We ran r2SCAN+D4+SOC on BaSI (No. 12) (remark: doubtful) and found that its hole mass (harmonic mean over directions) is 1.571 m_e.
When Pd substituting for Ir in TaIr2Cu (I4/mmm) (1 in 16) is calculated with r2SCAN meta-GGA, the density of states within about 0.4 eV of the Fermi level is 0.487 states/eV per atom.
When the (010) surface of caesium tribromide (CsBr3) (No. 62) (16.4 Å thick film) is calculated with r2SCAN meta-GGA, the electron affinity is 3.8 eV.
We ran vdW-DF-cx on the Fe_Ni defect (site 2 of 2) in PtNi2CuAl4 intermetallic (No. 47) (site fraction 1/8) and found that its density of states within about 0.4 eV of the Fermi level is 0.356 states/eV per atom, its spin polarisation near the Fermi level is 0.11 %, its net spin moment of the cell is 0.512 μB and its largest spin moment on one atom is 0.502 μB.
When a neutral Al vacancy (site 5 of 7) in Ti5Al11 (P4mm) (32-atom cell) is calculated with optB88-vdW, the density of states within about 0.4 eV of the Fermi level is 0.511 states/eV per atom.
When the H_O defect (5-fold site) in YAP (yttrium monoaluminate) (x_H = 8.33%) is calculated with evGW0@r2SCAN, the calculated widest gap near the Fermi level is 4.520 eV and the calculated gap between filled and empty levels is 2.012 eV.
When the (110) surface of Y2PtAg intermetallic (No. 123) (5.0 Å thick film) is calculated with HSEsol, the calculated band gap is 0.0 eV.
When the (100) surface of Ag2SiS3 (No. 36) (17.1 Å thick film) is calculated with HSE12s, the calculated band gap is 2.8 eV.